{"compound": "melt-quenched amorphous InGaZnO₄ (quench rate 3 K/ps)", "system": "O atom (bonded to 3 In and 1 Zn; 3.32 Å from the defect) at an O vacancy (charge 0; the missing O was bonded to 2 In and 1 Zn; nearest metals In at 1.8 Å, In at 1.9 Å, Zn at 2.0 Å, Ga at 3.0 Å and Zn at 3.4 Å)", "method": "HSE06 on r2SCAN geometries", "remark": "such values missed their lab check; a learned potential made the glass", "¹⁷O NMR quadrupolar coupling parameter C_Q [MHz]": -2.68}